| Compound | System | Functional | Remark | Result |
|---|---|---|---|---|
| the reaction CHC* + O* → C2* + OH* on Rh(100) | - | harmonic transition-state theory on optB88-vdW//rev-vdW-DF2 | the same calculation in rev-vdW-DF2 missed its lab check on barriers | base-10 logarithm of the per-site forward rate constant in s⁻¹ at 200 °C and unit coverages 0.4; base-10 logarithm of the per-site forward rate constant in s⁻¹ at 300 °C and unit coverages 2.5; base-10 logarithm of the per-site forward rate constant in s⁻¹ at 400 °C and unit coverages 4.0; log₁₀(k_−1/s⁻¹), reverse step, per site with θ = 1 for each reacting adsorbate, T = 300 °C 9.2 |
| an extra Ir atom in organosilicate glass (SiCOH) with one methyl group to three Si | mean over cells' lowest sites | DD-PBE0 on r²SCAN geometries | not checked against measurements; the glass is a bond-switching model; this method may prefer other sites | trap level Et − Ev (+2/+1) 2.76 eV |
| monoclinic HfO₂ | copper at an interstitial site complexed with aluminum on the hafnium site, charge -1, spin 1/2, about C1 symmetry, nucleus: Hf with 7 O at 2.08 to 2.28 Å and 1 Cu at 2.60 Å, 2.6 Å from the atom with the most spin | hybrid DFT (HSE06) | hardly checked against measurements for such a metal; this charge is never the stable one; the orbital term is left out, and may be large; the isotropic part lacks core polarization | smallest-magnitude principal value of the ¹⁷⁷Hf hyperfine tensor 17.3 MHz; principal component of A(¹⁷⁷Hf) with the second-largest magnitude 20.5 MHz; principal component of A(¹⁷⁷Hf) with the largest absolute value 43.1 MHz |
| GaN | magnesium on the gallium site complexed with lithium on the gallium site, charge -1, spin 1, about Cs symmetry, nucleus: Ga with 4 N at 1.90 to 1.96 Å, 3.93 Å from the atom with the most spin, mean of 2 alike | DD-PBE0 on HSE06 geometries | - | CQ(⁶⁹Ga) 18.5 MHz; site spin magnetisation (Voronoi-cell integration) -0.005 electrons |